Calculated properties

Within r²SCAN, the (110) surface of Sc5Ta2N8 (Immm) is found to have a surface energy of 1.28 J m⁻².
Within r²SCAN, NaNd3S7Si (P6_3, #173) (remark: 4f moments left out) is found to have a net magnetization of 0.00 μ_B/atom.
GeSe (Pmn2_1, #31) was studied in r²SCAN+D4, where its formation energy per atom equals -0.19 eV atom⁻¹. When GeSe (Pnma) is measured, the formation enthalpy is -50.3 kJ/mol, or -0.261 eV/atom (298.15 K, fluorine combustion calorimetry).
CdGa4Sb4Te4Zn3 (Pm, #6) was studied in r²SCAN+rVV10, where its G equals 27 GPa and its Young's modulus of elasticity equals 70 GPa.
Within r²SCAN, the (110) surface of Y2RuAl (Fm-3m) is found to have a work function Φ of 3.29 eV.
N36Ti35 (P3m1, #156) was studied in r²SCAN, where its bulk modulus B equals 294 GPa.
Ti2GaGe3 (Pmma) was studied in r²SCAN, where its volume per atom equals 15.9 A^3/atom.
Hg2In3S12ScSn2 (C2/m, #12) was studied in r²SCAN+rVV10, where its formation energy per atom equals -0.76 eV atom⁻¹.
Within r²SCAN, wurtzite GeSi (P63mc) is found to have a calculated VBM–CBM gap of 0.66 eV. Experimentally, Si0.5Ge0.5 (alloy, amorphous) has an optical gap of 1.45 eV (film, hydrogenated a-Si,Ge:H, about 50 at.% Ge, glow discharge, Tauc plot).
Within r²SCAN, the (01-13) surface of CSi (P-3m1, #164) is found to have a surface energy of 3.25 J m⁻². As measured, CSi (phase not stated) has a mean surface energy of 2.8 J/m² (ceramic).
Within r²SCAN+rVV10, N5PSnZn3 (P2_1, #4) is found to have a net magnetization of 0.00 μ_B/atom.
Al2B2HN2O10PSi2 (P1, #1) was studied in r²SCAN, where its bulk modulus B equals 45 GPa.
Within r²SCAN, Ba3O3Pt2ScZn2 (P4/nmm, #129) (remark: the magnetic order is undecided) is found to have a maximum local moment m_max of 0.04 μ_B, a magnetization of 0.03 T and an absolute spin polarisation at the Fermi level of 40 %.
The (310) surface of Hf3Rh4Te4 (P-43m, #215) was studied in r²SCAN (remark: may be polar), where its surface energy equals 1.31 J m⁻².
Cr3Pt2N2 (P-3m1) was studied in PBEsol, where its G equals 134 GPa and its Young's modulus of elasticity equals 352 GPa.
BaSnAs2 (I-42d) was studied in r²SCAN+rVV10, where its calculated VBM–CBM gap equals 0.64 eV.